DFT results

| crystal | space group | system | theory | work function [eV] |
|---|---|---|---|---|
| Bi$_{2}$Pd (110) | Fm$\bar{3}$m, #225 | 11.9 Å film | HSE06 | 4.20 |
| TiBi$_{2}$ | - | slab cut parallel to the (101) plane, about 9 Å thick, with Pb for the outermost Bi | r2SCAN | 3.94 |